Simulation summary

With HSE06@PBE, we obtain for SiGeN2O (space group P2_1, #4) a calculated electronic band gap of 5.45 eV. With PBE+D3(BJ), we obtain for Tl3AsSe2S (space group Cm, #8) (at 8 GPa) an atomic volume of 23.2 Å3/atom. With DFT-PBEsol, we obtain for ordered Ta0.5Nb0.5Co3 (space group P4/mmm, #123) a density of states within about 0.2 eV of the Fermi energy of 0.984 states/eV per atom. Calculations on Co5PtFeMn (space group Pmmm, #47) (-3.6% uniaxial strain along [001]) with BLYP yield a net magnetization of 1.39 μB/atom.